Formula; Space group; Functional; Lowest optical phonon frequency at Γ (imaginary shown as negative) [1/cm]
ScSbSe2Te; R3m; PBE+D3(BJ); 51.82